Calculated properties

Compound	System	Functional	Remark	Result
Si-H bond oxidation by aqueous ClO⁻ (SiGe cluster model Si(GeH3)3-H)	3 more waters included explicitly, 1 mol dm⁻³ etchant, oxidation proceeds stepwise	ωB97M-V/SMD//B3LYP-D4	this method missed its lab check; the change with temperature is unreliable; only the oxidant's O transfer was searched, and its Cl transfer may be much faster	largest free energy barrier at 80 °C measured from the reactants or any preceding minimum 110.4 kJ/mol; per-bond log10 TST rate (rate in s⁻¹) for 1 M etchant at T = 80 °C -3.5
B–O bond cleavage in B(OH)2-OSi(OH)3 (a borosilicate glass cluster model) by HF in aqueous solution	associative pathway, 4 additional explicit waters, etchant concentration 1 mol/L	ωB97M-V/SMD//B3LYP-D4	this method missed its lab check; the change with temperature is unreliable	largest free energy barrier at 80 °C measured from the reactants or any preceding minimum 62.0 kJ/mol; per-bond log10 TST rate (rate in s⁻¹) for 1 M etchant at T = 80 °C 3.7
the aqueous cleavage of the W-O bond of WO2(OH)-OWO2OH (a cluster model of WO3) by HF	1 further explicit water, etchant at 1 mol/L, a path on which the metal first binds the new group	ωB97M-V/SMD//B3LYP-D4	this method missed its lab check; the change with temperature is unreliable; the vibrations don't confirm a saddle; the metal has fewer neighbors than in many solids, so may react far more easily than its film; the metal may hold too few waters; ωB97M-V's barriers on metals are below measured ones; forms with a further bridge, which can be much lower, were left out	largest free energy barrier at 80 °C measured from the reactants or any preceding minimum 51.2 kJ/mol; per-bond log10 TST rate (rate in s⁻¹) for 1 M etchant at T = 80 °C 5.3
the aqueous cleavage of the Si-H bond of SiF3-H by acid hydrolysis with H3O⁺	3 further explicit waters, etchant at 1 mol/L, associative path	ωB97M-V/SMD//B3LYP-D4	this method missed its lab check; the change with temperature is unreliable; probably too high, as the hydronium must stay beside the bond	largest free energy barrier at 80 °C measured from the reactants or any preceding minimum 116.5 kJ/mol; per-bond log10 TST rate (rate in s⁻¹) for 1 M etchant at T = 80 °C -4.4; largest free energy barrier at 160 °C measured from the reactants or any preceding minimum 132.5 kJ/mol; per-bond log10 TST rate (rate in s⁻¹) for 1 M etchant at T = 160 °C -3.0
aqueous-phase reaction of H2O with Ge(GeH3)(OH)2-GeH3 (Ge cluster model) that breaks the Ge-Ge bond	in neat water with 2 additional explicit waters, direct route without adduct formation	ωB97M-V/SMD//B3LYP-D4	this method missed its lab check; the change with temperature is unreliable; ωB97M-V's barriers for Ge and SiGe are far above those from measured etch rates	largest free energy barrier at 80 °C measured from the reactants or any preceding minimum 158.0 kJ/mol; per-bond log10 TST rate (rate in s⁻¹) in water alone at T = 80 °C -10.5; largest free energy barrier at 160 °C measured from the reactants or any preceding minimum 173.2 kJ/mol; per-bond log10 TST rate (rate in s⁻¹) in water alone at T = 160 °C -7.9
the aqueous cleavage of the Zr-O bond of Zr(OH)3-OZr(OH)3 (a cluster model of ZrO2) by HO2⁻ (keeping its O-O bond)	3 further explicit waters, etchant at 1 mol/L, a path on which the metal first binds the new group	ωB97M-V/SMD//B3LYP-D4	this method missed its lab check; the change with temperature is unreliable; the metal has fewer neighbors than in many solids, so may react far more easily than its film; the metal may hold too few waters; ωB97M-V's barriers on metals are below measured ones; forms with a further bridge, which can be much lower, were left out	largest free energy barrier at 80 °C measured from the reactants or any preceding minimum 43.5 kJ/mol; per-bond log10 TST rate (rate in s⁻¹) for 1 M etchant at T = 80 °C 6.4
aqueous cleavage of the Si-O bond of Si(OH)-O at a corner of the cube Si8O12, whose other corners bear H (a cluster model of SiO2) by HF	associative pathway, 3 additional explicit waters, etchant concentration 1 mol/L	ωB97M-V/SMD//B3LYP-D4	this method missed its lab check; the change with temperature is unreliable	largest free energy barrier at 80 °C measured from the reactants or any preceding minimum 73.0 kJ/mol; per-bond log10 TST rate (rate in s⁻¹) for 1 M etchant at T = 80 °C 2.1
Sn–O bond cleavage in Sn(OH)2F-OSn(OH)3 (a cluster model of SnO2) by H2O2 in aqueous solution with the reagent's O–O bond left intact	3 extra explicit H2O, [etchant] = 1 M, incoming ligand coordinates to the metal first	ωB97M-V/SMD//B3LYP-D4	this method missed its lab check; the change with temperature is unreliable; the metal has fewer neighbors than in many solids, so may react far more easily than its film; the metal may hold too few waters; ωB97M-V's barriers on metals are below measured ones; forms with a further bridge, which can be much lower, were left out	largest free energy barrier at 80 °C measured from the reactants or any preceding minimum 50.8 kJ/mol; per-bond log10 TST rate (rate in s⁻¹) for 1 M etchant at T = 80 °C 5.3
cleavage of the Si–H bond in the SiGeSn cluster model Si(SiH3)(SnH3)(OH)-H by aqueous F⁻	associative pathway, 3 additional explicit waters, etchant concentration 1 mol/L	ωB97M-V/SMD//B3LYP-D4	this method missed its lab check; the change with temperature is unreliable	largest free energy barrier at 80 °C measured from the reactants or any preceding minimum 99.7 kJ/mol; per-bond log10 TST rate (rate in s⁻¹) for 1 M etchant at T = 80 °C -1.9
acidic Si-O hydrolysis of SiF3-OHf(OH)3 (Hf silicate cluster) with H3O⁺(aq)	associative pathway, 3 additional explicit waters, etchant concentration 1 mol/L	ωB97M-V/SMD//B3LYP-D4	this method missed its lab check; the change with temperature is unreliable; the metal has fewer neighbors than in many solids, so may react far more easily than its film; the metal may hold too few waters; forms with a further bridge, which can be much lower, were left out	largest free energy barrier at 80 °C measured from the reactants or any preceding minimum 47.0 kJ/mol; per-bond log10 TST rate (rate in s⁻¹) for 1 M etchant at T = 80 °C 5.9; largest free energy barrier at 160 °C measured from the reactants or any preceding minimum 49.2 kJ/mol; per-bond log10 TST rate (rate in s⁻¹) for 1 M etchant at T = 160 °C 7.0
HF/H3O⁺ cleavage of the Si–H bond of the silicon model cluster Si(SiH3)F2–H in water	associative reaction path, 1 M etchant as a preformed complex, 3 added explicit waters	ωB97M-V/SMD//B3LYP-D4	this method missed its lab check; the change with temperature is unreliable	largest free energy barrier at 80 °C measured from the reactants or any preceding minimum 76.5 kJ/mol; per-bond log10 TST rate (rate in s⁻¹) for 1 M preassociated etchant at T = 80 °C 1.6
Si–Si bond rupture on H₂O attack in aqueous medium (silicon represented by the cluster Si(OH)3–SiH2SiH3)	associative mechanism, in pure water, 3 extra water molecules treated explicitly	ωB97M-V/SMD//B3LYP-D4	this method missed its lab check; the change with temperature is unreliable	largest free energy barrier at 80 °C measured from the reactants or any preceding minimum 100.2 kJ/mol; per-bond log10 TST rate (rate in s⁻¹) in water alone at T = 80 °C -2.0; largest free energy barrier at 160 °C measured from the reactants or any preceding minimum 115.0 kJ/mol; per-bond log10 TST rate (rate in s⁻¹) in water alone at T = 160 °C -0.9